Crystal & Case & Theory & Remark & Greatest recoil energy of any of the slab's C atoms [eV] \\
\hline
(0001) plane of graphite & one impact of a neutral 5 eV Ar atom, 45° off-normal incidence, aimed along a line 1.42 Å from one top-layer C atom and 0.43 Å from another, substrate temperature 0 K & r2SCAN molecular dynamics & the total energy wasn't well conserved; one trajectory, not a mean & 0.43 \\